{"compound": "HgBe3Te3S", "space_group": "#160", "method": "HSE06", "theoretical E_gap [eV]": 1.7}
{"compound": "VPt4", "space_group": "I4/m", "system": "(110) surface, 4.3 Å film", "method": "HSE06", "electronic density of states near the Fermi level (within about 0.2 eV) [states/eV per atom]": 0.890}
{"compound": "(11-20)-oriented NiFe2Mn surface", "space_group": "#156", "system": "thickness t = 3.7 Å", "method": "GGA-PBEsol", "remark": "doubtful: the cells may differ in a second way, such as a distortion that only some of them made, so their differences needn't come from the stated change", "specific surface energy [J m-2]": 3.0}
{"compound": "Ti5Se4", "space_group": "#87", "system": "W_Ti defect (7-fold site), 1/15 substitution", "method": "GGA-PBEsol", "substitution energy [eV]": 1.8}
{"compound": "C11b Cr2Al", "space_group": "I4/mmm", "system": "Zr substituting for Cr, 1 in 18", "method": "LAK", "remark": "doubtful: it includes the strain energy of another functional's geometry", "substitution energy [eV]": 1.1}
{"compound": "TlCs2Sb", "space_group": "#44", "method": "r2SCAN+D3(BJ)-ATM+SOC", "remark": "doubtful: it includes the strain energy of another functional's geometry", "formation energy per atom [eV per atom]": -0.5}
{"compound": "SnPd5P", "space_group": "#123", "system": "Ge_Sn defect, 1/4 substitution", "method": "OFR2", "electronic density of states near the Fermi level (within about 0.4 eV) [states/eV per atom]": 0.412}
{"compound": "W2Ba3O9", "space_group": "#167", "system": "Sb_W defect, 1/4 substitution", "method": "HSE06", "theoretical width of the largest electronic gap close to E_F [eV]": 4.218, "theoretical energy gap between occupied and unoccupied states [eV]": 0.918, "total magnetization of the cell [Bohr magnetons]": 1, "highest spin moment of any atom [Bohr magnetons]": 0.286}
{"compound": "Mo2VSe2Te4", "space_group": "P3m1", "method": "LDA", "remark": "doubtful: the moment doesn't fit the electron count, so bands are partly filled on this k-mesh", "highest spin moment of any atom [Bohr magnetons]": 0.745}
{"compound": "MgZnSi2P4", "space_group": "I-4", "system": "In substituting for Mg, 1 in 5", "method": "GGA-PBEsol", "substitution energy [eV]": 1.5}
{"compound": "Au2La3", "space_group": "#69", "method": "r2SCAN+D3(BJ)-ATM", "atomic volume [Å3/atom]": 28}
{"compound": "stannite CdCu2SiTe4", "method": "GW (G₀W₀@r2SCAN)", "theoretical width of the largest electronic gap close to E_F [eV]": 0.883, "theoretical energy gap between occupied and unoccupied states [eV]": 0.883}
{"compound": "InIrFeTi", "space_group": "#216", "system": "Ni_Ir defect, 1/8 substitution", "method": "GGA-PBEsol", "electronic density of states near the Fermi level (within about 0.4 eV) [states/eV per atom]": 0.433, "spin polarization near the Fermi level [%]": 6.65, "total magnetization of the cell [Bohr magnetons]": 1.244, "highest spin moment of any atom [Bohr magnetons]": 0.280}
{"compound": "orthorhombic CdP2", "system": "Ni_P defect (site 2 of 2), 1/16 substitution", "method": "r²SCAN", "remark": "doubtful", "total magnetization of the cell [Bohr magnetons]": 0.333, "highest spin moment of any atom [Bohr magnetons]": 0.144}
{"compound": "matlockite-type BaFI", "space_group": "P4/nmm", "method": "HSE06@PBE", "theoretical width of the largest electronic gap close to E_F [eV]": 4.993, "theoretical energy gap between occupied and unoccupied states [eV]": 4.993}
{"compound": "Ga6Ta10N", "space_group": "#162", "system": "Ge_Ga defect, 1/12 substitution", "method": "PET-OMAD-S (machine-learned potential)", "substitution energy [eV]": -0.3}
{"compound": "Ti2PbN", "space_group": "R-3m", "method": "HISS", "electronic density of states near the Fermi level (within about 0.4 eV) [states/eV per atom]": 0.419}
{"compound": "Sn2Sc5Sb", "space_group": "#140", "system": "neutral V_Sc defect (14-fold site), supercell size: 32 atoms, reference: pure elements", "method": "PET-OMAD-S (machine-learned potential)", "defect formation energy [eV]": 1.9}
{"compound": "IrNi3Si2", "space_group": "Pmc21", "system": "Fe substituting for Ni (next to 8 Ni and 5 Si), 1 in 12", "method": "r²SCAN", "substitution energy [eV]": 0.5}
{"compound": "BiBa4Se2", "space_group": "#141", "system": "La_Ba defect, 1/16 substitution", "method": "GGA-PBEsol", "substitution energy [eV]": 0.7}
{"compound": "Zr3HfO8", "space_group": "Pmm2", "system": "neutral Hf interstitial, 24-atom cell, from the pure elements", "method": "GGA-PBEsol", "remark": "doubtful", "defect formation energy [eV]": 2.6}
{"compound": "SrRbCl2Br", "space_group": "#127", "method": "r²SCAN", "remark": "doubtful", "direction-averaged hole mass m_h (harmonic mean) [m₀]": 1.870}
{"compound": "Al8Cu3Co4Ir", "space_group": "#25", "method": "HSE03", "electronic density of states near the Fermi level (within about 0.4 eV) [states/eV per atom]": 0.224, "spin polarization near the Fermi level [%]": 0.62, "highest spin moment of any atom [Bohr magnetons]": 1.284}
{"compound": "AlCu2Ti", "space_group": "#225", "system": "As_Al defect, 1/8 substitution", "method": "LDA", "electronic density of states near the Fermi level (within about 0.4 eV) [states/eV per atom]": 0.528}